Computed values

PBE predicts that Si₂C₃ (space group I4̄m2, No. 119) (sheared by +3.6% between the [110] and [001] axes) has an energy relative to the unstrained cell of 8.944 meV/atom and a shear stress of 8.327 GPa.
r²SCAN predicts that sylvanite (AuAgTe₄) (-4.5% isotropic strain within the (100) plane) (remark: doubtful) has an energy relative to the unstrained cell of 25.99 meV/atom.
PET-OMat-S (machine-learned potential) gives Ta₃NbCo₈ (space group R3m, No. 160) (+3% isotropic strain within the (0001) plane) an energy relative to the unstrained cell of 27.81 meV/atom and a mean in-plane stress, positive in tension of 11.25 GPa.
GFN1-xTB (tight binding) predicts that CoNi₃Si₈ (space group P4/mmm, No. 123) (sheared by +2.25% between the [110] and [001] axes) (remark: doubtful: it relaxed to a cell whose proportions differ from the given one's by over 8%) has an energy relative to the unstrained cell of 0.401 meV/atom and a shear stress of 0.350 GPa.
MACE-MPA-0 (machine-learned potential) predicts that MgGeN₂ (magnesium germanium nitride) (space group R3m, No. 160) (+0.75% isotropic strain within the (0001) plane) has an energy relative to the unstrained cell of 1.283 meV/atom and a mean in-plane stress, positive in tension of 2.159 GPa.
PET-OMAD-S (machine-learned potential) gives W₇Mo (space group C2/m, No. 12) (+1.5% isotropic strain within the (001) plane) an energy relative to the unstrained cell of 9.763 meV/atom and a mean in-plane stress, positive in tension of 6.576 GPa.
PBE predicts that TeO₂ (tellurium dioxide) (space group P4₃2₁2, No. 96) (+0.8% isotropic strain within the (001) plane) has an energy relative to the unstrained cell of 0.158 meV/atom and a mean in-plane stress, positive in tension of 0.503 GPa.
r2SCAN+D3(BJ) gives MoSTe (space group R3m, No. 160) (+1% [11̄00] uniaxial strain) an energy relative to the unstrained cell of 1.042 meV/atom and a uniaxial stress, positive in tension of 1.580 GPa.
rigid-ion Morse (force field) gives Li₂Al₂SiGe₃O₁₂ (space group P1, No. 1) (-1.6% [100] uniaxial strain) an energy relative to the unstrained cell of 1.277 meV/atom and a uniaxial stress, positive in tension of -2.380 GPa.
MEAM (force field) gives CoFe₂ (space group Fmmm, No. 69) (-2% isotropic strain within the (001) plane) an energy relative to the unstrained cell of 10.83 meV/atom and a mean in-plane stress, positive in tension of -7.845 GPa.
CHGNet 0.3.0 (machine-learned potential) gives 2H-silicon carbide (space group P6₃mc, No. 186) (sheared by +1.5% between the [11̄00] and [0001] axes) an energy relative to the unstrained cell of 0.326 meV/atom and a shear stress of 0.681 GPa.
Tersoff (force field) gives Ge₅Si (space group Imm2, No. 44) (-0.75% isotropic strain within the (001) plane) an energy relative to the unstrained cell of 1.215 meV/atom and a mean in-plane stress, positive in tension of -1.181 GPa.